Calculated properties

* Er4Sb3 (space group I-43d): r²SCAN+rVV10 (remark: metallic, and in good metals electrons carry most of the heat) charge-carrier thermal conductivity LσT at 300 K calculated with r²SCAN 6.1 W m⁻¹ K⁻¹, B/G 2.18, longitudinal acoustic velocity 3.66 km/s, transverse sound velocity 1.95 km/s, average sound velocity 2.18 km/s, Debye temperature 218 K, minimum lattice thermal conductivity 0.48 W m⁻¹ K⁻¹
* tetragonal Hf-Zn-In compound Hf2ZnIn (space group P4/mmm): r²SCAN (remark: metallic, and in good metals electrons carry most of the heat) electronic part of the thermal conductivity at 300 K derived from the electrical resistivity via the W–F law 18 W m⁻¹ K⁻¹, B/G 2.33, longitudinal acoustic velocity 3.91 km/s, transverse sound velocity 2.04 km/s, average sound velocity 2.29 km/s, Debye temperature 253 K, minimum lattice thermal conductivity 0.61 W m⁻¹ K⁻¹
* tetragonal scandium cobalt nickel boride (ScCoNiB2) (space group I-4m2): r²SCAN (remark: metallic, and in good metals electrons carry most of the heat) electronic part of the thermal conductivity at 300 K derived from the electrical resistivity via the W–F law 75 W m⁻¹ K⁻¹, B/G 1.42, longitudinal acoustic velocity 8.32 km/s, transverse sound velocity 5.02 km/s, average sound velocity 5.55 km/s, Debye temperature 766 K, minimum lattice thermal conductivity 2.2 W m⁻¹ K⁻¹
* tetragonal Zr-Cu-Al compound ZrCuAl5 (space group P4/mmm): r²SCAN (remark: metallic, and in good metals electrons carry most of the heat) electronic part of the thermal conductivity at 300 K derived from the electrical resistivity via the W–F law 22 W m⁻¹ K⁻¹, B/G 2.10, longitudinal acoustic velocity 6.38 km/s, transverse sound velocity 3.44 km/s, average sound velocity 3.84 km/s, Debye temperature 448 K, minimum lattice thermal conductivity 1.1 W m⁻¹ K⁻¹